H2O on ruthenium(10-15) with a Me-amd precoverage of 2.4 per nm², 1.69 nm² cell, Me-amd: N,N'-dimethylacetamidinate
functional: rev-vdW-DF2
remark: this method missed its lab check on clean surfaces; the clean surface's cell may differ in width
coverage-induced change in adsorption energy from the clean surface (positive if weaker): 0.20 eV

HCOOH adsorbed on (321)-oriented Mo precovered with ethylbenzene at 1.2 × 10¹⁴ molecules/cm², 1.67 nm² cell, PhEt: ethylbenzene
functional: optB88-vdW//rev-vdW-DF2
remark: the same calculation in rev-vdW-DF2 missed its lab check on clean surfaces; the clean surface's cell may differ in width
coverage-induced change in adsorption energy from the clean surface (positive if weaker): -0.08 eV